DFT results

compound; symmetry; method; result
Ag₂PbSe₂O₈; R3̄m, No. 166; r2SCAN meta-GGA; ΔHf -0.74 eV per atom
TaW₃; Immm, No. 71; PET-OMAD-S (machine-learned potential); bulk modulus B 264 GPa